Within HSE06 hybrid DFT, a substitutional chromium impurity at the indium site in Al7 In1 N8 (Cm) (ordered phase of the alloy) (remark: this method missed its lab check on levels) is found to have a full width at half maximum of the emission band at 300 K for hole capture at charge 0 of 0.64 eV.
Within rev-vdW-DF2, one arsenic atom incorporated substitutionally on the silicon sublattice of TiSi₂ (C54 phase) 0.5 Å below the Si/Ti-terminated (131) surface (a < b < c setting) is found to have an As height above the topmost atoms of the clean surface of -0.34 Å, an off-centre displacement of the arsenic atom of 0.21 Å, a d_min(As–Ti) of 2.56 Å, a d_min(As–Si) of 2.57 Å, a QTAIM charge of As of -0.78 e and a largest shift in a host atom's position of 0.17 Å.